bare C54-TiSi2(001), reaction HfCpCl3 → HfCl3* + C5H5* (HfCpCl3 = trichloro(cyclopentadienyl)hafnium), 1.57 nm² cell by RPBE//r2SCAN+rVV10 (remark: r2SCAN+rVV10 missed its lab check on barriers; a higher saddle may lie on the way; includes a rearrangement of the surface; other bonds change too; the slab has a lower form) → reaction barrier from the adsorbed state 0.56 eV
clean p(2×2)-reconstructed Si(100) surface with asymmetric dimers, band of the Mo-O stretch of O bonded to Mo and Si (mixed with the skeletal bend at Si bonded to O and three Si; one mode per cell) at the reacting site after the step MoO2Cl2 → MoO2Cl* + Cl*, 1.2 nm² cell by rev-vdW-DF2 (remark: the product may have lower forms) → average bond length for the stretching mode 1.914 Å
amorphous SiO2 with 4.1 OH per nm², bis(ethylcyclopentadienyl)ruthenium adsorbed on a full inhibitor layer of 1,3-diisopropylimidazol-2-ylidene (bound by IiPr + H* → C9H17N2*; 0.7 per nm²), 1.45 nm² cell by r2SCAN+rVV10 (remark: not checked against measurements; one patch of a glass that a learned potential made; the slab has a lower form) → molecular E_ads, negative for exothermic adsorption -0.92 eV
the gas-phase dissociative ionization e⁻ + C6H5Cl → Ph + Cl⁺ + 2 e⁻, parent molecule: chlorobenzene by r2SCAN-D4//ωB97X-D3(BJ) → thermochemical threshold at 0 K 17.04 eV
substitutional O at the Ta site 4.2 Å below the Si-terminated TaSi2(10-12) surface, O relaxes off the site by rev-vdW-DF2 → z(O) − z(top atoms of clean surface) -3.17 Å, distance of O from the ideal lattice position 1.59 Å, d_min(O–Si) 1.75 Å, d_min(O–Ta) 2.16 Å, net Bader charge of O -1.58 e, maximum atomic displacement d_max in the host 0.49 Å
amorphous indium gallium oxide with an atomic In:Ga ratio of 1:1, O atom (bonded to 4 In at 2.07 to 2.36 Å), defect-free, quenched sample 4 by r2SCAN with semicore states (remark: such values missed their lab check; a learned potential made the glass) → ¹⁷O C_Q -3.28 MHz
amorphous InGaZnO4, In atom (bonded to 6 O; 2.79 Å from the defect) at interstitial H (charge -1; as a hydroxyl; nearest metals Ga at 2.5 Å, Ga at 2.7 Å, In at 2.8 Å, Ga at 3.2 Å and Zn at 3.2 Å) by r2SCAN (remark: not checked against measurements; a learned potential made the glass; it may ionize in a larger cell; metals trap two of the electrons, and in HSE06 such forms are almost never as stable as charge +1; includes a lasting rearrangement of the glass; without the cell's charged background, about 0.2 eV higher per unit of positive charge; with the core hole its sign may differ) → ΔE_B(In 1s, initial state) with respect to the pristine-film In average 0.14 eV, initial-state contribution to the In 1s binding energy shift, referenced to the same atom with no defect present -0.18 eV
the reaction Ir(Cp)* → Ir* + (Cp)* on Al/Ir-terminated IrAl(110) by RPBE//rev-vdW-DF2 (remark: DFT didn't follow the whole path) → forward barrier E_a,fwd, referenced to the adsorbed reactant 1.93 eV
Si–N bond-breaking reaction between HF2⁻ and a cluster mimicking silicon nitride (SiF3-NHSiH3) under aqueous conditions, no further explicit waters, etchant at 1 mol/L, associative path by r2SCAN-D4/SMD//B3LYP-D4 (remark: this method missed its lab check; the change with temperature is unreliable; with so few waters the separated reactants lie too high, so the etchant seems too reactive; ωB97M-V's Si-N barriers are far below those from measured etch rates) → lg(k/s⁻¹) per bond from Eyring theory at 80 °C and c(etchant) = 1 mol/L 7.9
Li2Ta3N5 (C2/m), r2SCAN structure, axes b < c < a by r2SCAN + Boltzmann transport with a constant mean free path (remark: this method missed its lab check; so anisotropic that a polycrystal's value can lie far from the mean) → ordinary R_H at 295 K (low-field limit, directional average, negative if electron-like) -4.49 ×10⁻¹⁰ m³/C
O interstitial near the amorphous HfO2/amorphous SiO2 interface, 1.8 Å into the amorphous HfO2 from interface 2, bonded to 4 Hf at charge +2, bonded to 2 Hf + 1 Si at charge -2 by HISS (remark: one site in one model; includes a wider rearrangement of the stack; the defect moves or rebonds away from this site; not converged with the cell's size; the same calculation in HSE06 missed its lab check) → (+2/0) charge transition level above the VBM of amorphous HfO2 1.77 eV
Ge(100)-(2×1):H, one H per surface dimer atom, reaction Ge-H* + TiCl4 → Ge-TiCl3* + HCl (ligand exchange on a hydrogen-ended surface), 1.28 nm² cell by rev-vdW-DF2//r2SCAN+rVV10 (remark: not checked against measurements) → reactant adsorption energy (negative if bound) -0.35 eV, reaction energy from separated reactants to separated products 0.77 eV, ΔE_rxn from the separated reactants to the adsorbed products, prior to desorption 0.62 eV, desorption energy of the gas-phase product 0.15 eV